Simulation summary

DFT (PBEsol) run on PdNiSe4 [P2/m, monoclinic] finished: density of states within about 0.4 eV of the Fermi level = 0.437 states/eV per atom
DFT (PBE) run on HfZrMo2N4 [P-6m2, hexagonal], 1/1 SL finished: density of states within about 0.4 eV of the Fermi level = 0.290 states/eV per atom
DFT (PBE) run on Co4Mn2TiSb [P4/mmm, tetragonal], 1/1 SL finished: density of states within about 0.4 eV of the Fermi level = 0.415 states/eV per atom, spin polarisation near the Fermi level = 29.42 %, largest spin moment on one atom = 3.459 μB
DFT (PBEsol) run on IrNi2Cu3 [P3m1] finished: density of states within about 0.4 eV of the Fermi level = 1.025 states/eV per atom, spin polarisation near the Fermi level = -23.08 %, largest spin moment on one atom = 0.580 μB
DFT (PBE) run on HfTiN2 [P-3m1, trigonal] finished: density of states within about 0.4 eV of the Fermi level = 0.433 states/eV per atom
DFT-LDA run on PdAu [P-6m2, hexagonal] finished: density of states within about 0.4 eV of the Fermi level = 0.666 states/eV per atom
BLYP run on ZrVRe [Imma, orthorhombic] finished: density of states within about 0.4 eV of the Fermi level = 0.747 states/eV per atom
PBE+D3(BJ) run on NbWSe2S2 [P-6m2, hexagonal], 2/2 SL (remark: doubtful) finished: density of states within about 0.4 eV of the Fermi level = 0.417 states/eV per atom
rev-vdW-DF2 run on AlInB2Sb4 [P-4m2, tetragonal], 1/1 SL finished: density of states within about 0.4 eV of the Fermi level = 0.145 states/eV per atom
DFT (PBEsol) run on Ti2Zr2SiGe [Amm2, orthorhombic], 1/1 SL finished: density of states within about 0.4 eV of the Fermi level = 1.117 states/eV per atom
revPBE+D3(BJ) run on Sn4S4Se3Te [P3m1, trigonal] finished: density of states within about 0.4 eV of the Fermi level = 0.150 states/eV per atom
DFT (PBE) run on Nb2TiMoN4 [P-3m1, trigonal], 1/1 SL finished: density of states within about 0.4 eV of the Fermi level = 0.485 states/eV per atom